hexagonal ruthenium germanide Ru3Ge (P63/mmc) by HSE06 → volume 13.5 Å³/atom
TaRh2Ni (I4/mmm) by PBEsol → volume 13.7 Å³/atom
orthorhombic SnCd3TeSe3 (Fmm2) by r²SCAN → volume 25.3 Å³/atom
orthorhombic vanadium tin oxide VSnO4 (Cmmm) by vdW-DF2 → volume 11.8 Å³/atom
orthorhombic Eu-Mg-Bi compound EuMgBi2 (Fmmm) by PBEsol → volume 28.7 Å³/atom
Pd6MnCoPt2Ni14 (Fmm2) by PBEsol → volume 12.1 Å³/atom
RhCuAl (Fmmm) by SevenNet-l3i5 (machine-learned potential) (remark: doubtful) → volume 16.5 Å³/atom
Hf4NiSn (P4/mcc) by PBEsol → volume 19.7 Å³/atom